diffusion of the pair of substitutional Cu and a vacancy on Si sites along the Σ11 (113)[1-10] symmetric tilt grain boundary in fluorite CoSi2 was studied in RPBE (remark: not checked against measurements; a path might leave an antisite behind; a lower path may exist), where its migration activation energy Ea,m parallel to [1-10] equals 1.75 eV, its excess migration barrier over bulk for the easiest direction equals 0.21 eV and its migration barrier in the easiest direction minus the bulk's, plus the segregation energy equals -2.42 eV. Interstitial magnesium (Mg(i)) diffusion in TiTaN2 in I41/amd (atomically ordered alloy) was studied in r²SCAN (remark: not checked against measurements; a lower, disordered structure isn't counted), where its energy barrier for migration parallel to [010] equals 1.39 eV, its Em (3D) equals 1.55 eV, its solution energy at the highest saddle point, relative to bulk Mg equals 8.80 eV, its true interstitial energy above the ground-state configuration on a host lattice site equals 0.69 eV and its diffusion barrier between interstitial sites, excluding paths that rest on a host atom's site equals 0.86 eV. Within optB86b-vdW on r2SCAN geometries, interstitial manganese (Mn(i)) diffusion in NbSi2 in P6222 (remark: not checked against measurements) is found to have an energy barrier for migration parallel to [001] of 1.91 eV, an Em (3D) of 2.31 eV and a solution energy at the highest saddle point, relative to bulk Mn of 3.66 eV. Vacancy-mediated migration of ruthenium in TaB2 in P6/mmm (substitutional on the Ta site, paired with V_Ta) was studied in RPBE on r2SCAN geometries (remark: not checked against measurements; activation energies built on it missed their lab check), where its migration energy in the (001) plane equals 4.59 eV, its Em (3D), upper bound equals 7.34 eV and its highest saddle-point energy for solute jumps, relative to the most stable solute–vacancy pair equals 2.57 eV.